* orthorhombic PtNiSi2 (No. 31), (100)-plane biaxial strain: -0.8%: GGA-PBE longest distance from Pt to its first shell of neighbours 2.829 Å, strain normal to the (100) plane 1.002 %